[ωB97M-V/SMD//B3LYP-D4] first saddle point for oxidation of the Si-Ge bond of SiF3-Ge(GeH3)3, a cluster model of SiGe, by H2O2 in water, 3 further explicit waters, etchant at 1 mol/L, multistep oxidation; at this point: Si-O forms and H transfer: Si(central)–Ge(leaving) Wiberg index = 0.86, intrinsic atomic orbital (IAO) charge on the Si center = 1.69 e, intrinsic atomic orbital (IAO) charge of the departing germanium = -0.23 e, Si-O WBO (bond being formed) = 0.42
[ωB97M-V/SMD//B3LYP-D4] first saddle point for oxidation of the Si-Ge bond of SiH2(GeH3)-GeH3, a cluster model of SiGe, by H2O2 in water, 2 further explicit waters, etchant at 1 mol/L, multistep oxidation; at this point: Si-O forms and 2 H transfers: Si(central)–Ge(leaving) Wiberg index = 0.75, intrinsic atomic orbital (IAO) charge on the Si center = 0.57 e, intrinsic atomic orbital (IAO) charge of the departing germanium = 0.01 e, Si-O WBO (bond being formed) = 0.36
[ωB97M-V/SMD//B3LYP-D4] the first intermediate in the aqueous cleavage of the Si-Ge bond of Si(OH)3-GeH3 (a cluster model of SiGe) by HF with H3O⁺, 3 further explicit waters, etchant at 1 mol/L, its parts already together, associative path; at this point: adduct: Si(central)–Ge(leaving) Wiberg index = 0.86, intrinsic atomic orbital (IAO) charge on the Si center = 1.59 e, intrinsic atomic orbital (IAO) charge of the departing germanium = 0.11 e, Si-F Wiberg bond order (new bond) = 0.48
[ωB97M-V/SMD//B3LYP-D4] second transition state in the aqueous oxidation of the Si-Ge bond of SiH2(OH)-GeH3 (a cluster model of SiGe) by H2O2 with HCl, 3 further explicit waters, etchant at 1 mol/L, its parts already together, multistep oxidation; at this point: Ge-O forms, Si-Ge breaks, O-O breaks and 2 H transfers: Si(central)–Ge(leaving) Wiberg index = 0.69, intrinsic atomic orbital (IAO) charge on the Si center = 1.02 e, intrinsic atomic orbital (IAO) charge of the departing germanium = 0.17 e
[ωB97M-V/SMD//B3LYP-D4] first transition state in the aqueous cleavage of the Si-Ge bond of Si(GeH3)2(OH)-GeH3 (a cluster model of SiGe) by F⁻ with NH4⁺, 3 further explicit waters, etchant at 1 mol/L, its parts already together, associative path; at this point: Si-F forms (remark: the vibrations don't confirm a saddle): Si(central)–Ge(leaving) Wiberg index = 0.95, intrinsic atomic orbital (IAO) charge on the Si center = 0.62 e, intrinsic atomic orbital (IAO) charge of the departing germanium = 0.20 e, Si-F WBO (bond being formed) = 0.12
[ωB97M-V/SMD//B3LYP-D4] first intermediate of Si–Ge bond scission in Si(OH)3-Ge(GeH3)3 (SiGe cluster model) by aqueous OH⁻, 3 further explicit waters, etchant at 1 mol/L, associative path; at this point: adduct: Si(central)–Ge(leaving) Wiberg index = 0.57, intrinsic atomic orbital (IAO) charge on the Si center = 1.70 e, intrinsic atomic orbital (IAO) charge of the departing germanium = -0.31 e